First-principles data

PtCoAl (P3m1); PET-OMat-S (machine-learned potential); C44 64.69 GPa; ν_H 0.319; speed of sound (longitudinal, polycrystalline) 4.719 km/s; S-wave velocity of the polycrystalline material 2.431 km/s; Debye temperature from elastic wave velocities 339.6 K
FePt5 (P-3m1); EAM (force field); C44 58.17 GPa
rock-salt HfN (Fm-3m); RPBE+SOC; C44 111.0 GPa; ν_H 0.257; speed of sound (longitudinal, polycrystalline) 5.772 km/s; S-wave velocity of the polycrystalline material 3.300 km/s; Debye temperature from elastic wave velocities 477.5 K; vs measured: C44 150 GPa (rock salt), Poisson's ratio 0.25 (cubic), Debye temperature 291 K (NaCl type, 298 K, diffraction, X-ray Debye-Waller factors)
GeSSe (P3m1); DFT (LDA); C44 11.80 GPa
Li2MgPb (P63/mmc); PW91; C44 13.54 GPa; ν_H 0.201; speed of sound (longitudinal, polycrystalline) 3.526 km/s; S-wave velocity of the polycrystalline material 2.157 km/s; Debye temperature from elastic wave velocities 247.8 K
BaPbSn2O6 (P4/mmm); MACE-MPA-0 (machine-learned potential); C44 77.48 GPa; ν_H 0.258; speed of sound (longitudinal, polycrystalline) 5.554 km/s; S-wave velocity of the polycrystalline material 3.171 km/s; Debye temperature from elastic wave velocities 431.9 K
HfPtSi (F-43m); DFT (LDA); C44 88.99 GPa; ν_H 0.325; speed of sound (longitudinal, polycrystalline) 4.768 km/s; S-wave velocity of the polycrystalline material 2.429 km/s; Debye temperature from elastic wave velocities 309.2 K
Co2Ni3Si10 (I4/mmm); MACE-MPA-0 (machine-learned potential); C44 85.31 GPa; ν_H 0.347; speed of sound (longitudinal, polycrystalline) 7.490 km/s; S-wave velocity of the polycrystalline material 3.623 km/s; Debye temperature from elastic wave velocities 512.9 K
ordered Ga0.2Al0.8P (R3m); PET-OMat-S+D3(BJ) (machine-learned potential); C44 42.71 GPa
RuFe3Si4 (R3); PET-OMat-S (machine-learned potential); C44 111.8 GPa; ν_H 0.263; speed of sound (longitudinal, polycrystalline) 7.323 km/s; S-wave velocity of the polycrystalline material 4.151 km/s; Debye temperature from elastic wave velocities 606.7 K
RuZrMo4N6 (P3m1); MACE-MPA-0 (machine-learned potential); C44 132.8 GPa
ordered GaP0.5As0.25Sb0.25 (P-42m); GFN1-xTB (tight binding); C44 36.81 GPa; ν_H 0.297; hardness (Vickers, empirical estimate) 4.490 GPa; speed of sound (longitudinal, polycrystalline) 4.741 km/s; S-wave velocity of the polycrystalline material 2.547 km/s; Debye temperature from elastic wave velocities 292.1 K
Ca2TiZrO6 (P4/mmm); SevenNet-0 (machine-learned potential); C44 72.13 GPa
Zn2BTaAs4 (I-4); PET-MAD-S 1.6 (machine-learned potential); C44 36.94 GPa
Li3In (I4/mmm); DFT (PBEsol); C44 31.09 GPa
In2PI (R3m); PET-OMAD-S+D3(BJ) (machine-learned potential); C44 5.45 GPa; ν_H 0.305
Cd3HgZn2S6 (P3m1); Stillinger-Weber (force field); C44 31.55 GPa; ν_H 0.291; speed of sound (longitudinal, polycrystalline) 4.910 km/s; S-wave velocity of the polycrystalline material 2.664 km/s; Debye temperature from elastic wave velocities 310.9 K
RuIr3Sn4 (R3); PET-OMat-S (machine-learned potential); C44 53.09 GPa
CoCuAl (P3m1); EAM (force field) (remark: doubtful: it relaxed to a cell whose proportions differ from the given one's by over 8%); C44 25.59 GPa; ν_H 0.338; speed of sound (longitudinal, polycrystalline) 4.414 km/s; S-wave velocity of the polycrystalline material 2.186 km/s; Debye temperature from elastic wave velocities 309.8 K
Ga4AlSb5 (I-4m2); PET-MAD-S 1.6 (machine-learned potential); C44 35.84 GPa; ν_H 0.264; hardness (Vickers, empirical estimate) 4.156 GPa; speed of sound (longitudinal, polycrystalline) 4.048 km/s; S-wave velocity of the polycrystalline material 2.294 km/s; Debye temperature from elastic wave velocities 247.1 K
Mn3Ru3Sn2 (P4mm); PET-OMat-S (machine-learned potential); C44 90.26 GPa
Ba2AlTaO6 (barium aluminum tantalate) (P4/mmm); PET-OMat-S (machine-learned potential); C44 119.9 GPa; ν_H 0.230; speed of sound (longitudinal, polycrystalline) 6.285 km/s; S-wave velocity of the polycrystalline material 3.722 km/s; Debye temperature from elastic wave velocities 518.8 K
Fe4CoPtNi2 (P4/mmm); EAM (force field); C44 94.43 GPa
Rb2Cs2PBr (R-3m); DFT (LDA); C44 5.02 GPa; ν_H 0.321; speed of sound (longitudinal, polycrystalline) 2.255 km/s; S-wave velocity of the polycrystalline material 1.157 km/s; Debye temperature from elastic wave velocities 108.9 K
ordered CuCrP0.5As0.5 (P4mm); PET-OMat-S (machine-learned potential); C44 42.90 GPa; ν_H 0.284; speed of sound (longitudinal, polycrystalline) 5.116 km/s; S-wave velocity of the polycrystalline material 2.811 km/s; Debye temperature from elastic wave velocities 395.2 K
SrAl2SnO6 (P4/mmm); rigid-ion Morse (force field); C44 109.4 GPa
LiFeHf2O6 (R3); PET-OMat-S (machine-learned potential); C44 58.94 GPa; ν_H 0.288; speed of sound (longitudinal, polycrystalline) 5.516 km/s; S-wave velocity of the polycrystalline material 3.010 km/s; Debye temperature from elastic wave velocities 441.5 K
Ti2V3MoN6 (P3m1); GFN1-xTB (tight binding) (remark: doubtful: it relaxed to a cell whose proportions differ from the given one's by over 8%); C44 77.14 GPa
TiSiC2 (P3m1); MACE-MPA-0 (machine-learned potential); C44 59.35 GPa
ordered Cd0.5Zn0.5S0.5Se0.5 (R3m), using the HgZnSSe cell parameters; PET-OMAD-S (machine-learned potential); C44 18.46 GPa
YInB2N4 (R3m); PET-OMAD-S+D3(BJ) (machine-learned potential); C44 25.09 GPa; ν_H 0.233; speed of sound (longitudinal, polycrystalline) 5.503 km/s; S-wave velocity of the polycrystalline material 3.247 km/s; Debye temperature from elastic wave velocities 487.0 K
Sn2Si3C5 (R3m); MACE-MPA-0 (machine-learned potential); C44 85.23 GPa